Relaxed structures from a DFT study of AlCl2I adsorbed on Al/Cu-terminated η2-CuAl(001) (axes b < c < a)

They can include metastable forms and reference structures, such as a clean host or a free molecule. Learned potentials proposed many of the starting structures, and made any amorphous part.

A slab (Al61Cl2Cu55I), relaxed in rev-vdW-DF2 with the first 80 atoms held:
119
Lattice="11.861 0 0 -5.7262 10.3872 0 0 0 27.5" pbc="T T F"
Al 3.222 1.439 6
Cu 5.719 1.651 6.026
Al -0.295 3.516 6
Cu 2.202 3.728 6.026
Al 8.048 5.594 6
Cu -1.315 5.806 6.026
Al 4.531 7.671 6
Cu 7.028 7.883 6.026
Al 1.013 9.749 6
Cu 3.511 9.961 6.026
Al 8.217 1.863 6.053
Al 4.699 3.94 6.053
Al 1.182 6.018 6.053
Al -2.335 8.095 6.053
Al 6.008 10.173 6.053
Cu 1.074 1.818 7.314
Cu 9.417 3.895 7.314
Cu 5.9 5.973 7.314
Cu 2.382 8.05 7.314
Cu -1.135 10.128 7.314
Cu 10.333 1.429 7.399
Cu 6.815 3.507 7.399
Cu 3.298 5.584 7.399
Cu -0.219 7.662 7.399
Cu -3.737 9.739 7.399
Al 5.745 1.694 8.638
Al 2.228 3.772 8.638
Al -1.29 5.849 8.638
Al 7.054 7.926 8.638
Al 3.536 10.004 8.638
Al 2.954 0.985 8.86
Al -0.563 3.063 8.86
Al 7.78 5.14 8.86
Al 4.263 7.217 8.86
Al 0.745 9.295 8.86
Al 0.163 0.276 9.083
Al 8.507 2.353 9.083
Al 4.989 4.431 9.083
Al 1.472 6.508 9.083
Al -2.046 8.586 9.083
Cu 7.436 0.541 10.321
Cu 3.919 2.618 10.321
Cu 0.401 4.696 10.321
Cu -3.116 6.773 10.321
Cu 5.227 8.851 10.321
Cu 4.834 0.152 10.406
Cu 1.317 2.229 10.406
Cu -2.201 4.307 10.406
Cu 6.143 6.384 10.406
Cu 2.625 8.462 10.406
Al 9.552 0.107 11.668
Cu 0.189 0.319 11.694
Al 2.686 0.531 11.72
Al 6.035 2.185 11.668
Cu 8.532 2.397 11.694
Al -0.832 2.608 11.72
Al 2.517 4.262 11.668
Cu 5.015 4.474 11.694
Al 7.512 4.686 11.72
Al -1 6.34 11.668
Cu 1.497 6.551 11.694
Al 3.995 6.763 11.72
Al -4.518 8.417 11.668
Cu -2.02 8.629 11.694
Al 0.477 8.841 11.72
Cu 7.404 0.486 12.982
Cu 3.886 2.564 12.982
Cu 0.369 4.641 12.982
Cu -3.148 6.718 12.982
Cu 5.195 8.796 12.982
Cu 4.802 0.097 13.067
Cu 1.284 2.175 13.067
Cu -2.233 4.252 13.067
Cu 6.111 6.33 13.067
Cu 2.593 8.407 13.067
Al 0.214 0.362 14.305
Al 8.557 2.44 14.305
Al 5.04 4.517 14.305
Al 1.523 6.595 14.305
Al -1.995 8.672 14.305
Al 5.789 1.765 14.531
Al 2.278 3.824 14.539
Al -1.267 5.92 14.539
Al 7.096 7.998 14.533
Al 3.576 10.072 14.537
Al 3.001 1.018 14.738
Al 7.785 5.194 14.734
Al -0.538 3.108 14.76
Al 4.292 7.273 14.756
Al 0.779 9.346 14.759
Cu 10.256 1.298 16.049
Cu 6.745 3.366 16.073
Cu 0.655 5.125 16.119
Cu 3.213 5.448 16.064
Cu -0.298 7.518 16.075
Cu -3.826 9.612 16.072
Cu 7.704 0.992 16.199
Cu 4.168 3.073 16.184
Cu -2.838 7.215 16.192
Cu 5.494 9.303 16.197
Al 0.594 1.037 17.145
Al 8.965 3.099 17.144
Al 5.426 5.156 17.11
Al 1.894 7.218 17.137
Al -1.623 9.322 17.111
Cu 3.035 1.167 17.231
Cu 7.895 5.298 17.222
Al 5.508 1.323 17.307
Cu -0.461 3.234 17.265
Cu 4.361 7.378 17.257
Al 6.842 7.539 17.31
Cu 0.839 9.457 17.26
Al 3.313 9.625 17.322
Al 2.031 3.461 17.479
Al -1.473 5.531 17.464
Al -0.309 3.706 19.563
Cl -1.06 5.916 19.755
I 2.315 4.163 20.139
Cl -1.171 2.622 21.179

A slab (Al61Cl2Cu55I), relaxed in rev-vdW-DF2 with the first 80 atoms held:
119
Lattice="11.861 0 0 -5.7262 10.3872 0 0 0 27.5" pbc="T T F"
Al 3.222 1.439 6
Cu 5.719 1.651 6.026
Al -0.295 3.516 6
Cu 2.202 3.728 6.026
Al 8.048 5.594 6
Cu -1.315 5.806 6.026
Al 4.531 7.671 6
Cu 7.028 7.883 6.026
Al 1.013 9.749 6
Cu 3.511 9.961 6.026
Al 8.217 1.863 6.053
Al 4.699 3.94 6.053
Al 1.182 6.018 6.053
Al -2.335 8.095 6.053
Al 6.008 10.173 6.053
Cu 1.074 1.818 7.314
Cu 9.417 3.895 7.314
Cu 5.9 5.973 7.314
Cu 2.382 8.05 7.314
Cu -1.135 10.128 7.314
Cu 10.333 1.429 7.399
Cu 6.815 3.507 7.399
Cu 3.298 5.584 7.399
Cu -0.219 7.662 7.399
Cu -3.737 9.739 7.399
Al 5.745 1.694 8.638
Al 2.228 3.772 8.638
Al -1.29 5.849 8.638
Al 7.054 7.926 8.638
Al 3.536 10.004 8.638
Al 2.954 0.985 8.86
Al -0.563 3.063 8.86
Al 7.78 5.14 8.86
Al 4.263 7.217 8.86
Al 0.745 9.295 8.86
Al 0.163 0.276 9.083
Al 8.507 2.353 9.083
Al 4.989 4.431 9.083
Al 1.472 6.508 9.083
Al -2.046 8.586 9.083
Cu 7.436 0.541 10.321
Cu 3.919 2.618 10.321
Cu 0.401 4.696 10.321
Cu -3.116 6.773 10.321
Cu 5.227 8.851 10.321
Cu 4.834 0.152 10.406
Cu 1.317 2.229 10.406
Cu -2.201 4.307 10.406
Cu 6.143 6.384 10.406
Cu 2.625 8.462 10.406
Al 9.552 0.107 11.668
Cu 0.189 0.319 11.694
Al 2.686 0.531 11.72
Al 6.035 2.185 11.668
Cu 8.532 2.397 11.694
Al -0.832 2.608 11.72
Al 2.517 4.262 11.668
Cu 5.015 4.474 11.694
Al 7.512 4.686 11.72
Al -1 6.34 11.668
Cu 1.497 6.551 11.694
Al 3.995 6.763 11.72
Al -4.518 8.417 11.668
Cu -2.02 8.629 11.694
Al 0.477 8.841 11.72
Cu 7.404 0.486 12.982
Cu 3.886 2.564 12.982
Cu 0.369 4.641 12.982
Cu -3.148 6.718 12.982
Cu 5.195 8.796 12.982
Cu 4.802 0.097 13.067
Cu 1.284 2.175 13.067
Cu -2.233 4.252 13.067
Cu 6.111 6.33 13.067
Cu 2.593 8.407 13.067
Al 0.214 0.362 14.305
Al 8.557 2.44 14.305
Al 5.04 4.517 14.305
Al 1.523 6.595 14.305
Al -1.995 8.672 14.305
Al 5.784 1.76 14.539
Al 2.269 3.844 14.534
Al -1.239 5.901 14.541
Al 7.074 7.996 14.541
Al 3.58 10.075 14.534
Al -0.517 3.096 14.74
Al 7.804 5.18 14.742
Al 4.27 7.275 14.74
Al 2.987 1.038 14.759
Al 0.775 9.349 14.759
Cu 6.737 3.375 16.047
Cu 10.245 1.302 16.074
Cu 3.229 5.446 16.074
Cu -2.862 7.204 16.107
Cu -0.306 7.524 16.074
Cu -3.815 9.597 16.074
Cu 7.704 0.994 16.198
Cu 4.186 3.072 16.198
Cu 0.652 5.157 16.201
Cu 5.509 9.293 16.201
Al 0.589 1.015 17.111
Al 5.445 5.172 17.15
Al 1.913 7.238 17.111
Al -1.619 9.308 17.124
Al 8.935 3.111 17.15
Cu -0.484 3.245 17.233
Cu 7.88 5.308 17.229
Cu 4.384 7.376 17.233
Cu 3.049 1.151 17.26
Al 5.526 1.323 17.329
Al 1.991 3.401 17.312
Cu 0.844 9.458 17.26
Al 3.326 9.618 17.312
Al -1.49 5.535 17.465
Al 6.875 7.6 17.466
Al 8.163 5.787 19.506
Cl -1.42 6.177 19.76
Cl 7.402 7.97 19.76
I 7.341 4.391 21.429

A slab (Al61Cl2Cu55I), relaxed in rev-vdW-DF2 with the first 80 atoms held:
119
Lattice="11.861 0 0 -5.7262 10.3872 0 0 0 27.5" pbc="T T F"
Al 3.222 1.439 6
Cu 5.719 1.651 6.026
Al -0.295 3.516 6
Cu 2.202 3.728 6.026
Al 8.048 5.594 6
Cu -1.315 5.806 6.026
Al 4.531 7.671 6
Cu 7.028 7.883 6.026
Al 1.013 9.749 6
Cu 3.511 9.961 6.026
Al 8.217 1.863 6.053
Al 4.699 3.94 6.053
Al 1.182 6.018 6.053
Al -2.335 8.095 6.053
Al 6.008 10.173 6.053
Cu 1.074 1.818 7.314
Cu 9.417 3.895 7.314
Cu 5.9 5.973 7.314
Cu 2.382 8.05 7.314
Cu -1.135 10.128 7.314
Cu 10.333 1.429 7.399
Cu 6.815 3.507 7.399
Cu 3.298 5.584 7.399
Cu -0.219 7.662 7.399
Cu -3.737 9.739 7.399
Al 5.745 1.694 8.638
Al 2.228 3.772 8.638
Al -1.29 5.849 8.638
Al 7.054 7.926 8.638
Al 3.536 10.004 8.638
Al 2.954 0.985 8.86
Al -0.563 3.063 8.86
Al 7.78 5.14 8.86
Al 4.263 7.217 8.86
Al 0.745 9.295 8.86
Al 0.163 0.276 9.083
Al 8.507 2.353 9.083
Al 4.989 4.431 9.083
Al 1.472 6.508 9.083
Al -2.046 8.586 9.083
Cu 7.436 0.541 10.321
Cu 3.919 2.618 10.321
Cu 0.401 4.696 10.321
Cu -3.116 6.773 10.321
Cu 5.227 8.851 10.321
Cu 4.834 0.152 10.406
Cu 1.317 2.229 10.406
Cu -2.201 4.307 10.406
Cu 6.143 6.384 10.406
Cu 2.625 8.462 10.406
Al 9.552 0.107 11.668
Cu 0.189 0.319 11.694
Al 2.686 0.531 11.72
Al 6.035 2.185 11.668
Cu 8.532 2.397 11.694
Al -0.832 2.608 11.72
Al 2.517 4.262 11.668
Cu 5.015 4.474 11.694
Al 7.512 4.686 11.72
Al -1 6.34 11.668
Cu 1.497 6.551 11.694
Al 3.995 6.763 11.72
Al -4.518 8.417 11.668
Cu -2.02 8.629 11.694
Al 0.477 8.841 11.72
Cu 7.404 0.486 12.982
Cu 3.886 2.564 12.982
Cu 0.369 4.641 12.982
Cu -3.148 6.718 12.982
Cu 5.195 8.796 12.982
Cu 4.802 0.097 13.067
Cu 1.284 2.175 13.067
Cu -2.233 4.252 13.067
Cu 6.111 6.33 13.067
Cu 2.593 8.407 13.067
Al 0.214 0.362 14.305
Al 8.557 2.44 14.305
Al 5.04 4.517 14.305
Al 1.523 6.595 14.305
Al -1.995 8.672 14.305
Al 5.788 1.767 14.52
Al 2.267 3.845 14.53
Al -1.226 5.913 14.506
Al 7.079 8.014 14.506
Al 3.581 10.074 14.53
Al -0.539 3.108 14.748
Al 7.805 5.181 14.748
Al 4.291 7.261 14.748
Al 2.984 1.034 14.76
Al 0.774 9.345 14.76
Cu 10.216 1.304 16.094
Cu 6.733 3.367 16.054
Cu 3.245 5.422 16.094
Cu -2.869 7.193 16.104
Cu -0.309 7.511 16.08
Cu -3.825 9.588 16.08
Cu 7.684 0.973 16.157
Cu 4.177 3.044 16.157
Cu 0.656 5.13 16.181
Cu 5.484 9.283 16.181
Al 0.569 0.993 17.115
Al 1.903 7.21 17.115
Al -1.633 9.284 17.141
Cu -0.503 3.215 17.241
Cu 7.867 5.287 17.229
Cu 4.366 7.344 17.241
Cu 3.039 1.133 17.26
Al 5.517 1.308 17.3
Al 1.989 3.377 17.301
Al -1.562 5.415 17.273
Al 6.805 7.478 17.273
Cu 0.833 9.441 17.26
Al 3.306 9.604 17.301
Al 8.846 2.977 17.403
Al 5.37 5.029 17.404
Al 7.584 4.809 19.504
Cl 8.357 2.63 19.723
Cl 5.304 4.433 19.724
I 8.389 6.168 21.461

A slab (Al61Cl2Cu55I), relaxed in rev-vdW-DF2 with the first 80 atoms held:
119
Lattice="11.861 0 0 -5.7262 10.3872 0 0 0 27.5" pbc="T T F"
Al 3.222 1.439 6
Cu 5.719 1.651 6.026
Al -0.295 3.516 6
Cu 2.202 3.728 6.026
Al 8.048 5.594 6
Cu -1.315 5.806 6.026
Al 4.531 7.671 6
Cu 7.028 7.883 6.026
Al 1.013 9.749 6
Cu 3.511 9.961 6.026
Al 8.217 1.863 6.053
Al 4.699 3.94 6.053
Al 1.182 6.018 6.053
Al -2.335 8.095 6.053
Al 6.008 10.173 6.053
Cu 1.074 1.818 7.314
Cu 9.417 3.895 7.314
Cu 5.9 5.973 7.314
Cu 2.382 8.05 7.314
Cu -1.135 10.128 7.314
Cu 10.333 1.429 7.399
Cu 6.815 3.507 7.399
Cu 3.298 5.584 7.399
Cu -0.219 7.662 7.399
Cu -3.737 9.739 7.399
Al 5.745 1.694 8.638
Al 2.228 3.772 8.638
Al -1.29 5.849 8.638
Al 7.054 7.926 8.638
Al 3.536 10.004 8.638
Al 2.954 0.985 8.86
Al -0.563 3.063 8.86
Al 7.78 5.14 8.86
Al 4.263 7.217 8.86
Al 0.745 9.295 8.86
Al 0.163 0.276 9.083
Al 8.507 2.353 9.083
Al 4.989 4.431 9.083
Al 1.472 6.508 9.083
Al -2.046 8.586 9.083
Cu 7.436 0.541 10.321
Cu 3.919 2.618 10.321
Cu 0.401 4.696 10.321
Cu -3.116 6.773 10.321
Cu 5.227 8.851 10.321
Cu 4.834 0.152 10.406
Cu 1.317 2.229 10.406
Cu -2.201 4.307 10.406
Cu 6.143 6.384 10.406
Cu 2.625 8.462 10.406
Al 9.552 0.107 11.668
Cu 0.189 0.319 11.694
Al 2.686 0.531 11.72
Al 6.035 2.185 11.668
Cu 8.532 2.397 11.694
Al -0.832 2.608 11.72
Al 2.517 4.262 11.668
Cu 5.015 4.474 11.694
Al 7.512 4.686 11.72
Al -1 6.34 11.668
Cu 1.497 6.551 11.694
Al 3.995 6.763 11.72
Al -4.518 8.417 11.668
Cu -2.02 8.629 11.694
Al 0.477 8.841 11.72
Cu 7.404 0.486 12.982
Cu 3.886 2.564 12.982
Cu 0.369 4.641 12.982
Cu -3.148 6.718 12.982
Cu 5.195 8.796 12.982
Cu 4.802 0.097 13.067
Cu 1.284 2.175 13.067
Cu -2.233 4.252 13.067
Cu 6.111 6.33 13.067
Cu 2.593 8.407 13.067
Al 0.214 0.362 14.305
Al 8.557 2.44 14.305
Al 5.04 4.517 14.305
Al 1.523 6.595 14.305
Al -1.995 8.672 14.305
Al 5.788 1.76 14.531
Al 2.271 3.839 14.532
Al -1.249 5.921 14.532
Al 7.12 7.998 14.504
Al 3.552 10.068 14.543
Al 0.746 9.34 14.722
Al 2.981 1.038 14.761
Al -0.534 3.113 14.759
Al 7.811 5.195 14.755
Al 4.309 7.251 14.757
Cu 10.253 1.281 16.077
Cu 6.728 3.374 16.069
Cu 3.193 5.464 16.054
Cu -0.27 7.502 16.081
Cu 5.464 9.284 16.108
Cu -3.822 9.593 16.084
Cu 7.716 0.976 16.189
Cu 4.179 3.059 16.187
Cu 0.663 5.129 16.166
Cu -2.854 7.213 16.188
Al 0.587 0.986 17.135
Al 8.931 3.079 17.116
Al 5.386 5.15 17.145
Al -1.596 9.294 17.106
Cu 4.354 7.373 17.248
Cu 0.873 9.426 17.196
Cu 3.055 1.136 17.262
Al 5.538 1.289 17.301
Cu -0.467 3.216 17.262
Al 2.007 3.397 17.324
Cu 7.858 5.304 17.255
Al -1.514 5.466 17.315
Al 6.804 7.545 17.297
Al 1.868 7.149 17.407
Al 3.331 9.643 17.453
Al 4.13 7.668 19.569
Cl 3.746 9.967 19.77
I 1.685 6.617 20.141
Cl 5.475 7.16 21.141

A slab (Al61Cl2Cu55I), relaxed in rev-vdW-DF2 with the first 80 atoms held:
119
Lattice="11.861 0 0 -5.7262 10.3872 0 0 0 27.5" pbc="T T F"
Al 3.222 1.439 6
Cu 5.719 1.651 6.026
Al -0.295 3.516 6
Cu 2.202 3.728 6.026
Al 8.048 5.594 6
Cu -1.315 5.806 6.026
Al 4.531 7.671 6
Cu 7.028 7.883 6.026
Al 1.013 9.749 6
Cu 3.511 9.961 6.026
Al 8.217 1.863 6.053
Al 4.699 3.94 6.053
Al 1.182 6.018 6.053
Al -2.335 8.095 6.053
Al 6.008 10.173 6.053
Cu 1.074 1.818 7.314
Cu 9.417 3.895 7.314
Cu 5.9 5.973 7.314
Cu 2.382 8.05 7.314
Cu -1.135 10.128 7.314
Cu 10.333 1.429 7.399
Cu 6.815 3.507 7.399
Cu 3.298 5.584 7.399
Cu -0.219 7.662 7.399
Cu -3.737 9.739 7.399
Al 5.745 1.694 8.638
Al 2.228 3.772 8.638
Al -1.29 5.849 8.638
Al 7.054 7.926 8.638
Al 3.536 10.004 8.638
Al 2.954 0.985 8.86
Al -0.563 3.063 8.86
Al 7.78 5.14 8.86
Al 4.263 7.217 8.86
Al 0.745 9.295 8.86
Al 0.163 0.276 9.083
Al 8.507 2.353 9.083
Al 4.989 4.431 9.083
Al 1.472 6.508 9.083
Al -2.046 8.586 9.083
Cu 7.436 0.541 10.321
Cu 3.919 2.618 10.321
Cu 0.401 4.696 10.321
Cu -3.116 6.773 10.321
Cu 5.227 8.851 10.321
Cu 4.834 0.152 10.406
Cu 1.317 2.229 10.406
Cu -2.201 4.307 10.406
Cu 6.143 6.384 10.406
Cu 2.625 8.462 10.406
Al 9.552 0.107 11.668
Cu 0.189 0.319 11.694
Al 2.686 0.531 11.72
Al 6.035 2.185 11.668
Cu 8.532 2.397 11.694
Al -0.832 2.608 11.72
Al 2.517 4.262 11.668
Cu 5.015 4.474 11.694
Al 7.512 4.686 11.72
Al -1 6.34 11.668
Cu 1.497 6.551 11.694
Al 3.995 6.763 11.72
Al -4.518 8.417 11.668
Cu -2.02 8.629 11.694
Al 0.477 8.841 11.72
Cu 7.404 0.486 12.982
Cu 3.886 2.564 12.982
Cu 0.369 4.641 12.982
Cu -3.148 6.718 12.982
Cu 5.195 8.796 12.982
Cu 4.802 0.097 13.067
Cu 1.284 2.175 13.067
Cu -2.233 4.252 13.067
Cu 6.111 6.33 13.067
Cu 2.593 8.407 13.067
Al 0.214 0.362 14.305
Al 8.557 2.44 14.305
Al 5.04 4.517 14.305
Al 1.523 6.595 14.305
Al -1.995 8.672 14.305
Al 5.79 1.76 14.532
Al 2.269 3.84 14.531
Al -1.245 5.921 14.534
Al 7.119 7.997 14.506
Al 3.552 10.069 14.543
Al 4.305 7.248 14.744
Al 0.746 9.338 14.719
Al 2.982 1.038 14.76
Al -0.533 3.115 14.763
Al 7.811 5.196 14.757
Cu 10.252 1.28 16.085
Cu 6.728 3.376 16.07
Cu 3.193 5.461 16.053
Cu -0.269 7.502 16.09
Cu 5.468 9.288 16.112
Cu -3.82 9.594 16.082
Cu 7.719 0.98 16.193
Cu 4.181 3.059 16.185
Cu 0.668 5.136 16.186
Cu -2.856 7.214 16.186
Al 0.589 0.986 17.134
Al 8.93 3.081 17.119
Al -1.595 9.297 17.104
Al 5.386 5.154 17.151
Cu 4.354 7.377 17.219
Cu 0.873 9.432 17.188
Cu 3.057 1.135 17.261
Al 5.538 1.292 17.303
Cu -0.467 3.217 17.265
Al 2.008 3.391 17.319
Cu 7.856 5.306 17.26
Al -1.518 5.465 17.314
Al 6.803 7.547 17.302
Al 1.87 7.155 17.4
Al 3.333 9.641 17.454
Al 3.978 7.572 19.523
Cl 1.812 6.775 19.78
Cl 3.681 9.865 19.814
I 5.392 6.679 21.404
